First-principles data

* tetragonal Cu₄NiCd (space group P4/mmm): r2SCAN meta-GGA electronic density of states near the Fermi level (within about 0.2 eV) 0.331 states/eV per atom
* Ta5Mn4Co (space group P4/mmm): PBEsol+SOC electronic density of states near the Fermi level (within about 0.2 eV) 0.446 states/eV per atom, maximum atom-resolved spin moment 1.175 Bohr magnetons, maximum absolute site-resolved orbital moment m_orb 0.092 Bohr magnetons
* LaPtAlGe (space group Cmcm), +2% uniaxial strain along [010]: AM05 electronic density of states near the Fermi level (within about 0.2 eV) 0.607 states/eV per atom
* orthorhombic Sr₂Fe₄GeP₃ (space group Amm2): HSE06 hybrid DFT electronic density of states near the Fermi level (within about 0.2 eV) 0.311 states/eV per atom
* orthorhombic PuCoC₂ (space group Amm2), +0.75% biaxial strain in the (001) plane: vdW-DF2 electronic density of states near the Fermi level (within about 0.2 eV) 1.437 states/eV per atom, Fermi velocity averaged over the Fermi surface 0.888 10⁵ m/s, degree of spin polarisation around E_F 91.03 %, maximum atom-resolved spin moment 5.053 Bohr magnetons
* orthorhombic Ag₂InBi₃ (space group Amm2), +1% biaxial strain in the (001) plane: r2SCAN+rVV10 electronic density of states near the Fermi level (within about 0.2 eV) 0.398 states/eV per atom
* AlB2 (space group P6/mmm), on the lattice of MgB2: DFT (PBEsol) electronic density of states near the Fermi level (within about 0.2 eV) 0.145 states/eV per atom
* cubic TiV₂Mo (space group Fm3̄m): LAK electronic density of states near the Fermi level (within about 0.2 eV) 1.751 states/eV per atom, Fermi velocity averaged over the Fermi surface 3.476 10⁵ m/s
* rhombohedral titanium disulfide (space group R3̄m): rVV10 electronic density of states near the Fermi level (within about 0.2 eV) 0.130 states/eV per atom
* tetragonal Hf₄TaN₄ (space group I4/m): HISS electronic density of states near the Fermi level (within about 0.2 eV) 0.191 states/eV per atom
* monoclinic Y₂Al₃Si₂ (space group C2/m): AM05 electronic density of states near the Fermi level (within about 0.2 eV) 0.299 states/eV per atom
* trigonal TiTaNbN₃ (space group P3m1), at 6 GPa: DFT-LDA electronic density of states near the Fermi level (within about 0.2 eV) 0.432 states/eV per atom
* tetragonal Pd₈Ag (space group I4/mmm): r2SCAN meta-GGA electronic density of states near the Fermi level (within about 0.2 eV) 1.343 states/eV per atom
* hexagonal ScAgNiGa (space group P6₃mc): r2SCAN meta-GGA electronic density of states near the Fermi level (within about 0.2 eV) 0.522 states/eV per atom
* cubic Pd₇Pb (space group Fm3̄m), at 2 GPa: HSE06 hybrid DFT electronic density of states near the Fermi level (within about 0.2 eV) 0.771 states/eV per atom
* cubic CaMgCo₄ (space group F4̄3m): DFT (PBEsol) electronic density of states near the Fermi level (within about 0.2 eV) 1.222 states/eV per atom, degree of spin polarisation around E_F -73.71 %, maximum atom-resolved spin moment 1.481 Bohr magnetons, MAE per atom (> 0 for easy axis) 0.000 meV per atom, magnetocrystalline anisotropy energy density (positive for an easy axis) 0.000 MJ/m³, orbital part of the moment on the most strongly magnetic element 0.095 Bohr magnetons
* monoclinic Ag₂SnSbSe₄ (space group P2/m), -3.6% biaxial strain in the (001) plane, other dimensions held: DFT (PBEsol) electronic density of states near the Fermi level (within about 0.2 eV) 0.203 states/eV per atom, ΔE vs. the undeformed cell 31.44 meV per atom, mean in-plane normal stress in the tension-positive convention -6.748 GPa
* tetragonal Zr₃C₂ (space group P4/mbm), on the lattice of Zr3B2: r2SCAN+SOC electronic density of states near the Fermi level (within about 0.2 eV) 0.691 states/eV per atom
* rhombohedral Pd₃Pt₂Ni₃ (space group R3m), at 4 GPa: DFT (PBEsol) electronic density of states near the Fermi level (within about 0.2 eV) 1.547 states/eV per atom, degree of spin polarisation around E_F -54.15 %, maximum atom-resolved spin moment 0.830 Bohr magnetons
* NbMoIr6 (space group P-6m2), +0.8% uniaxial strain along [1-100]: DFT-LDA (remark: doubtful: the average over energy may be far from the value at the Fermi level itself, and can even change the other way) electronic density of states near the Fermi level (within about 0.2 eV) 0.497 states/eV per atom
* tetragonal Fr₂PdF₅ (space group P4/mmm): MS-B86bl electronic density of states near the Fermi level (within about 0.2 eV) 0.072 states/eV per atom
* rhombohedral zinc diphosphide (space group R3m), +1% biaxial strain in the (11-20) plane: DFT (PBEsol) electronic density of states near the Fermi level (within about 0.2 eV) 0.312 states/eV per atom, Fermi velocity averaged over the Fermi surface 9.810 10⁵ m/s, ΔE vs. the undeformed cell 1.356 meV per atom, mean in-plane normal stress in the tension-positive convention 1.600 GPa
* RhPt3 (space group Pmmn): r2SCAN meta-GGA (remark: doubtful) electronic density of states near the Fermi level (within about 0.2 eV) 0.965 states/eV per atom
* β-USi2 (space group P6/mmm), +3% biaxial strain in the (10-10) plane, other dimensions held: DFT (PBEsol) electronic density of states near the Fermi level (within about 0.2 eV) 1.874 states/eV per atom, Fermi velocity averaged over the Fermi surface 1.637 10⁵ m/s, degree of spin polarisation around E_F 50.26 %, maximum atom-resolved spin moment 1.497 Bohr magnetons, ΔE vs. the undeformed cell 25.43 meV per atom, mean in-plane normal stress in the tension-positive convention 7.290 GPa
* orthorhombic Sr₄AuCu₃ (space group Pmm2), on the lattice of Ca4AuCu3: r2SCAN meta-GGA electronic density of states near the Fermi level (within about 0.2 eV) 0.529 states/eV per atom
* cubic V₄RhPt (space group F4̄3m): LDA (VWN) electronic density of states near the Fermi level (within about 0.2 eV) 0.944 states/eV per atom
* A15 Fe (space group Pm-3n): HSE06 hybrid DFT electronic density of states near the Fermi level (within about 0.2 eV) 0.367 states/eV per atom, degree of spin polarisation around E_F -36.14 %, VRH shear modulus G 47.67 GPa, E_VRH 129.0 GPa, C11 298.5 GPa, C12 69.68 GPa; vs experiment: Fe (bcc, Im-3m): Young's modulus 200 GPa (298 K); Fe (α bcc, Im-3m): shear modulus 82 GPa
* Pd7Tl (space group Fm-3m), on the lattice of Pd7Al: DFT-LDA electronic density of states near the Fermi level (within about 0.2 eV) 1.265 states/eV per atom
* La6GeBi2 (space group Amm2): LDA (VWN) electronic density of states near the Fermi level (within about 0.2 eV) 1.151 states/eV per atom
* B1 terbium monotelluride, -1% biaxial strain in the (110) plane: LDA (VWN) electronic density of states near the Fermi level (within about 0.2 eV) 7.561 states/eV per atom, Fermi velocity averaged over the Fermi surface 0.453 10⁵ m/s, degree of spin polarisation around E_F -94.68 %, maximum atom-resolved spin moment 5.603 Bohr magnetons
* Pt3Mn4 (space group R3), at 20 GPa: r2SCAN meta-GGA (remark: not the ground state) electronic density of states near the Fermi level (within about 0.2 eV) 0.668 states/eV per atom, degree of spin polarisation around E_F -12.67 %, maximum atom-resolved spin moment 3.858 Bohr magnetons
* cubic ReNiSn (space group F4̄3m): DFT-LDA electronic density of states near the Fermi level (within about 0.2 eV) 1.859 states/eV per atom, Fermi velocity averaged over the Fermi surface 1.345 10⁵ m/s, degree of spin polarisation around E_F -37.80 %, maximum atom-resolved spin moment 0.746 Bohr magnetons